{"compound": "amorphous SiO₂ film surface with an areal OH density of 4.1/nm²", "system": "reaction Ru(tmm)(CO)3 → Ru(tmm)(CO)2* + CO (Ru(tmm)(CO)3 = tricarbonyl(trimethylenemethane)ruthenium), at a gas pressure of 10 Pa, in a 1.45 nm² simulation cell", "method": "transition-state theory on HSE06-D3(BJ)//r²SCAN+rVV10", "remark": "r2SCAN+rVV10 missed its lab check on sticking probabilities; one patch of a glass that a learned potential made; the adsorbed and transition states count from slightly different forms of the surface; the saddle may be that of another motion; the slab has a lower form; with estimated vibrations", "log10 of the net rate per site in s⁻¹, ignoring competing reactions (150 °C)": -13.3, "log10 of the net rate per site in s⁻¹, ignoring competing reactions (250 °C)": -11.1, "log10 of the net rate per site in s⁻¹, ignoring competing reactions (350 °C)": -9.5, "log10 of the net rate per site in s⁻¹, ignoring competing reactions (450 °C)": -8.4}
{"compound": "bare Cu(111) surface", "system": "reaction SiMe2(tBu)(NMe2) → C8H20NSi* + H* (by C-H scission; SiMe2(tBu)(NMe2) = (tert-butyl)(dimethylamino)dimethylsilane), at a gas pressure of 10 Pa, in a 0.88 nm² simulation cell", "method": "transition-state theory on r²SCAN+rVV10", "remark": "this method missed its lab check on sticking probabilities; assumes that the H is carried off", "log10 of the net rate per site in s⁻¹, ignoring competing reactions (150 °C)": -0.9, "log10 of the net rate per site in s⁻¹, ignoring competing reactions (250 °C)": -1.1, "log10 of the net rate per site in s⁻¹, ignoring competing reactions (350 °C)": -1.1, "log10 of the net rate per site in s⁻¹, ignoring competing reactions (450 °C)": -1.2}
{"compound": "non-crystalline Si₃N₄ with 4.3 surface NH₂ and 4.3 surface NH per square nanometer", "system": "reaction Ru(tmm)(CO)3 → Ru(tmm)(CO)2* + CO (Ru(tmm)(CO)3 = tricarbonyl(trimethylenemethane)ruthenium) at a full inhibitor layer of butylamine (bound by BuNH2 → C4H11N*; 1.7 per nm²), at a gas pressure of 10 Pa, in a 1.16 nm² simulation cell", "method": "transition-state theory on ωB97M-V//r²SCAN+rVV10", "remark": "not checked against measurements; an unconfirmed saddle; its edge-sharing tetrahedra may be unusually reactive; one patch of a glass that a learned potential made; the reference layer relaxed to a lower form; the slab has a lower form; with estimated vibrations", "log10 of the net rate per site in s⁻¹, ignoring competing reactions (150 °C)": -12.5, "log10 of the net rate per site in s⁻¹, ignoring competing reactions (250 °C)": -10.1, "log10 of the net rate per site in s⁻¹, ignoring competing reactions (350 °C)": -8.5}
{"compound": "bare Ru(0001) surface", "system": "reaction [C2H2O2]H* + RuO4 → [C2H2O2]ORuO2(OH)* at a full inhibitor layer of acetic acid (bound by AcOH → C2H3O2* + ½ H2; 7.6 per nm²), at a gas pressure of 10 Pa, in a 1.57 nm² simulation cell", "method": "transition-state theory on rev-vdW-DF2//r²SCAN+rVV10", "remark": "not checked against measurements; each molecule is taken to wait as the bound ion; from a constrained structure, not a true saddle; the adsorbed precursor is ionized, so this holds only at about one per cell; the product can fall back, so it assumes a further step that takes 1 s; with estimated vibrations", "log10 of the net rate per site in s⁻¹, ignoring competing reactions (150 °C)": -4.7, "log10 of the net rate per site in s⁻¹, ignoring competing reactions (250 °C)": -5.5, "log10 of the net rate per site in s⁻¹, ignoring competing reactions (350 °C)": -6.7}
{"compound": "amorphous HfO₂ film surface with an areal OH density of 6.7/nm²", "system": "reaction Hf(NMe2)4 → HfC8H24N4(H)* (in which the surface's O-H bond parts, with what it took from the surface in brackets; Hf(NMe2)4 = tetrakis(dimethylamido)hafnium) at a full inhibitor layer of methoxytrimethylsilane (bound by SiMe3(OMe) + H* → SiC3H9* + CH4O; 2.5 per nm²), at a gas pressure of 10 Pa, in a 1.19 nm² simulation cell", "method": "transition-state theory on HSE06-D3(BJ)//r²SCAN+rVV10", "remark": "not checked against measurements; a product has no bond to the surface, and might desorb; an unconfirmed saddle; one patch of a glass that a learned potential made; the product can fall back, so it assumes a further step that takes 1 s; with estimated vibrations", "log10 of the net rate per site in s⁻¹, ignoring competing reactions (150 °C)": -13.2, "log10 of the net rate per site in s⁻¹, ignoring competing reactions (250 °C)": -14.6, "log10 of the net rate per site in s⁻¹, ignoring competing reactions (350 °C)": -15.6}
{"compound": "amorphous Al2O3 with 7.2 OH per nm²", "system": "reaction Mo(C6H6)2 → Mo(C6H6)* + C6H6 at a full inhibitor layer of aniline (bound by aniline + OH* → C6H6N* + H2O; 4.5 per nm²), 1.11 nm² cell, gas at 10 Pa", "method": "transition-state theory on rev-vdW-DF2//r²SCAN+rVV10", "remark": "not checked against measurements; a structure isn't fully relaxed; a surface atom is drawn up, over an unknown barrier; from a constrained structure, not a true saddle; one patch of a glass that a learned potential made; the final products' energy is unknown; the slab has a lower form; with estimated vibrations", "log10 of the net rate per site in s⁻¹, ignoring competing reactions (150 °C)": -107.0, "log10 of the net rate per site in s⁻¹, ignoring competing reactions (250 °C)": -86.4, "log10 of the net rate per site in s⁻¹, ignoring competing reactions (350 °C)": -72.4}
{"compound": "bare W(110)", "system": "reaction SiH3(NSi2H6) → SiH3* + NSi2H6*, 1.13 nm² cell, gas at 10 Pa", "method": "transition-state theory on rev-vdW-DF2//r²SCAN+rVV10", "remark": "this method missed its lab check on sticking probabilities; other bonds change too; the product can fall back, so it assumes a further step that takes 1 s; with estimated vibrations", "log10 of the net rate per site in s⁻¹, ignoring competing reactions (150 °C)": -5.4, "log10 of the net rate per site in s⁻¹, ignoring competing reactions (250 °C)": -4.4, "log10 of the net rate per site in s⁻¹, ignoring competing reactions (350 °C)": -3.7, "log10 of the net rate per site in s⁻¹, ignoring competing reactions (450 °C)": -3.3}
{"compound": "TiN(111) with a full monolayer of O at the next-layer N lattice sites and 1/3 ML H bonded to O", "system": "reaction H2 → H* + H*, at a gas pressure of 10 Pa, in a 0.93 nm² simulation cell", "method": "transition-state theory on optB88-vdW//r²SCAN+rVV10", "remark": "r2SCAN+rVV10 missed its lab check on barriers; the product can fall back, so it assumes a further step that takes 1 s; with estimated vibrations", "log10 of the net rate per site in s⁻¹, ignoring competing reactions (150 °C)": -29.1, "log10 of the net rate per site in s⁻¹, ignoring competing reactions (250 °C)": -23.0, "log10 of the net rate per site in s⁻¹, ignoring competing reactions (350 °C)": -20.7, "log10 of the net rate per site in s⁻¹, ignoring competing reactions (450 °C)": -19.2}
{"compound": "bare Mo(110) surface", "system": "reaction MoCl5 → MoCl4* + Cl* at a full inhibitor layer of pyrrole (bound by pyrrole → C4H4N* + ½ H2; 4.6 per nm²), less one molecule per cell,, at a gas pressure of 10 Pa, in a 1.54 nm² simulation cell", "method": "transition-state theory on r²SCAN+rVV10", "remark": "not checked against measurements; other bonds change too; the inhibitors move aside, over an unknown barrier; the product can fall back, so it assumes a further step that takes 1 s; with estimated vibrations", "log10 of the net rate per site in s⁻¹, ignoring competing reactions (250 °C)": -1.0, "log10 of the net rate per site in s⁻¹, ignoring competing reactions (400 °C)": -0.8, "log10 of the net rate per site in s⁻¹, ignoring competing reactions (550 °C)": -0.6}